With HSE06, we obtain for the (V_O + Ta_Zr) complex in m-zirconia (charge 0, spin 1/2, on the O site with 4 Zr at a mean 2.21 Å, about C1 symmetry, nucleus: Zr with 6 O at 2.08 to 2.22 Å, 3.34 Å from the atom with the most spin) an atomic spin population (Voronoi partitioning) of 0.028 electrons and an atomic d spin population ρ_d (PAW sphere) of 0.017 electrons.